First-principles data

scalar-relativistic LDA predicts that an isolated neutral Ni–Nb atom pair (lowest electronic state found, relative to the separate atoms) (remark: not checked against measurements) has an interaction energy at a separation of 1.2 Å of 33.95 eV, an interaction energy at a separation of 1.3 Å of 18.26 eV, an interaction energy at a separation of 1.4 Å of 8.767 eV, an interaction energy at a separation of 1.5 Å of 3.083 eV, an interaction energy at a separation of 1.6 Å of -0.284 eV and an interaction energy at a separation of 1.8 Å of -3.500 eV.